First-principles data

Within r²SCAN+rVV10, Pt4NiAl4Co (Amm2) (remark: doubtful: the cell and its end members may not have kept one structure) is found to have an energy of mixing from Pt4NiAl5 and Pt4NiCo5 in the Cmmm structure of -36.34 meV/atom.